Simulation summary

ZrNiGe (010) surface (Pnma, no. 62), t_film = 3.9 Å | DFT-PBEsol | density of states within about 0.2 eV of the Fermi level 0.688 states/eV per atom